First-principles data

When a Ga atom (bonded to 4 O; 3.81 Å from the defect) at an O vacancy holding two H (charge 0; as two H on metals; the missing O was bonded to 1 Ga and 2 Zn; nearest metals Zn at 1.5 Å, Zn at 2.7 Å, Zn at 2.8 Å, Zn at 3.5 Å and Ga at 3.5 Å) in InGaZnO4 (amorphous) is calculated with DFT (r2SCAN) (remark: not checked against measurements; a learned potential made the glass; the structure isn't a minimum in HSE06; includes a lasting rearrangement of the glass; with the core hole its sign may differ), the initial-state Ga 1s binding energy relative to the average for gallium in the defect-free film is 0.03 eV and the Ga 1s binding energy shift without final-state effects, relative to the same atom in the absence of the defect is 0.34 eV.